compound & symmetry & case & expt. & functional & remark & m_e* [mₑ] \\
\hline
ruthenium iron sulfide RuFeS4 & P2/m, monoclinic & - & - & DFT-PBE & - & 0.59 \\
Ga2B2N3As & Pmm2, orthorhombic & at a pressure of 2 GPa & - & GLLB-SC & - & 0.62 \\
InAl2AsSb2 & I-4m2, tetragonal & - & - & DFT (LDA) & - & 0.05 \\
WGePbO6 & P2, monoclinic & at a pressure of 0.5 GPa & - & DFT-PBEsol & - & 1.53 \\
Hf3Ti3N4O6 & Cm, monoclinic & biaxially strained by -1.2% in the (001) plane & - & DFT-r2SCAN & - & 1.05 \\
As2O2BrI & P4mm, tetragonal & - & - & PBE+D3 & - & 0.28 \\
SrTiO3 & R3m & on the lattice of BaTiO3 & SrTiO3 (phase not stated): electron mass = 5 m_e (1.4e+20 carriers per cm³, 0.3 to 4 K, density-of-states, all ellipsoids, n-type, electronic heat capacity) & DFT-PBEsol & doubtful & 1.13 \\
MgVAsO6 & Cm, monoclinic & - & - & DFT-PBEsol & - & 2.96 \\
WMoSe3Te & P3m1, trigonal & uniaxial strain ε = -0.75% along [11-20] & - & GLLB-SC & doubtful & 0.73 \\
MgZnO2 & P3m1 & -3% biaxial strain in the (10-10) plane & - & DFT-PBEsol & - & 0.30 \\
scandium gallium nitride Sc5GaN6 & C2/m, monoclinic & - & - & vdW-DF & - & 0.26 \\
cubic BaTiO3 & Pm-3m & +2.4% biaxial strain in the (001) plane, other dimensions held & unstrained BaTiO3 (P4mm): electron mass = 6.5 m_e & SCAN & - & 0.68 \\
anti-Ruddlesden–Popper Ba4As2O & I4/mmm & - & - & DFT (LDA) & - & 0.21 \\
NaBiO3 & R3c & started as R3c & - & LAK & - & 0.66 \\
WO3 & P4/nmm & +3% shear strain between [001] and [110] & unstrained WO3 (P21/c): electron mass = 0.9 m_e (298 K, approximate value) & GLLB-SC & doubtful & 0.37 \\
potassium tantalum oxide K3TaO8 & I-42m, tetragonal & biaxially strained by +1.5% in the (001) plane & - & WC & - & 1.49 \\